crystal; case; method; remark; result
a-InGaZnO4 (6.9 OH/nm²); "N atom (in C11H24N3Zr; bonded to 2 C and Zr, and to Ga of the surface) of reacted ZrCp(NMe2)3 (turned into C11H24N3Zr (with H from the slab, on Ga and O)), 0.86 nm⁻² coverage"; PBEsol ΔSCF on r2SCAN+rVV10 geometries; "its lab check passed, but had no case like this; one small patch, and a learned potential made the glass; the surface is metastable, as it has a lower form; other products may be lower"; core-level N 1s binding energy (from the vacuum level of the adsorbate-free surface, calibrated to one measured line) 403.79 eV
(0001) surface of β-Si3N4 with NH2 and NH coverages of 6.0 and 6.0 nm⁻²; "surface N atom (bonded to 2 H and Si, and to Hf of the adsorbate; 0.2 Å above the adsorbate-free surface's top heavy atom) beside the adsorbed product of the step N-H* + Hf(OtBu)4 → N-Hf(OtBu)3* + tBuOH, 0.67 nm⁻² coverage"; PBEsol ΔSCF on r2SCAN+rVV10 geometries; "its lab check passed, but had no case like this; the product may have lower forms"; "core-level N 1s binding energy (from the vacuum level of the adsorbate-free surface, calibrated to one measured line) 402.61 eV; core-level N 1s binding-energy shift (relative to the substrate's own line) 2.06 eV"
bare Ir(111); "N atom (bonded to 2 C and Sn, and to Ir of the surface; one of 2 alike) of intact adsorbed Sn(NMe2)4, coverage 0.98 per nm²"; r2SCAN ΔSCF on r2SCAN+rVV10 geometries; "its lab check passed, but had no case like this; partly dissociated, with a bond stretched by over 18%; at best metastable, as a reacted form is lower"; core-level N 1s binding energy (from the Fermi level, calibrated to one measured line) 397.68 eV
α-cristobalite SiO2(101) with 4.9 single silanols per nm²; "N atom (in a molecule with no bond to the surface; bonded to H, C and Si; accepting an H bond from O, donating an H bond to O; one of 2 alike) of intact adsorbed SiH2(NHtBu)2, coverage 0.61 per nm²"; HSE06 ΔSCF on r2SCAN+rVV10 geometries; its lab check passed, but had no case like this; core-level N 1s binding energy (from the vacuum level of the adsorbate-free surface, calibrated to one measured line) 404.19 eV
NH2/H-terminated AlN(10-10) (one NH2 on each top-layer Al, one H on each top-layer N); "surface N atom (bonded to 3 H and Al; donating an H bond to F, donating an H bond to N; 0.1 Å above the adsorbate-free surface's top heavy atom) beside reacted HF (split into F (with no bond to the surface) and H (on N)), 1.08 nm⁻² coverage"; r2SCAN ΔSCF on r2SCAN+rVV10 geometries; "its lab check passed, but had no case like this; other products may be lower"; "core-level N 1s binding energy (from the vacuum level of the adsorbate-free surface, calibrated to one measured line) 403.85 eV; core-level N 1s binding-energy shift (relative to the substrate's own line) 2.99 eV; initial-state part of the N 1s shift (relative to the substrate's own line) 1.56 eV; final-state (screening) part of the N 1s shift (relative to the substrate's own line) 1.43 eV"
bare (0001)-oriented ruthenium surface; "N atom (bonded to 2 C and Hf, and to Ru of the surface; one of 3 alike) of intact adsorbed HfCp(NMe2)3, 0.99 nm⁻² coverage"; r2SCAN ΔSCF on r2SCAN+rVV10 geometries; its lab check passed, but had no case like this; core-level N 1s binding energy (from the Fermi level, calibrated to one measured line) 398.96 eV
clean Si-Co-Si trilayer-terminated CoSi2(111); N atom (bonded to N, and to Si and Co of the surface) of intact adsorbed N2O, 0.91 nm⁻² coverage; r2SCAN ΔSCF on r2SCAN+rVV10 geometries; "its lab check passed, but had no case like this; at best metastable, as a reacted form is lower"; core-level N 1s binding energy (from the Fermi level, calibrated to one measured line) 398.54 eV
a-HfO2 (6.7 OH/nm²); N atom (bonded to 2 C, and to Hf of the surface) of intact adsorbed imidazole, 0.84 nm⁻² coverage; PBEsol ΔSCF on r2SCAN+rVV10 geometries; "its lab check passed, but had no case like this; one small patch, and a learned potential made the glass"; core-level N 1s binding energy (from the vacuum level of the adsorbate-free surface, calibrated to one measured line) 404.04 eV
clean TiN(100) surface; "N atom (in C2H6N; bonded to 2 C, and to Ti of the surface) of the adsorbed product of the step Hf(NMe2)4 → Hf(NMe2)3* + NMe2*, 0.86 nm⁻² coverage"; RPBE ΔSCF on r2SCAN+rVV10 geometries; "its lab check passed, but had no case like this; the program warned about the relaxation's electronic state; the product may have lower forms; the hole is probably overscreened in this small cell"; "core-level N 1s binding energy (from the Fermi level, calibrated to one measured line) 397.96 eV; core-level N 1s binding-energy shift (relative to the substrate's own line) 0.74 eV"
bare Co(0001); "N atom (bonded to 2 C and Si, and to Co of the surface; one of 2 alike) of intact adsorbed SiMe2(NMe2)2, coverage 1.19 per nm²"; r2SCAN ΔSCF on r2SCAN+rVV10 geometries; "its lab check passed, but had no case like this; the hole is probably overscreened in this small cell"; core-level N 1s binding energy (from the Fermi level, calibrated to one measured line) 399.55 eV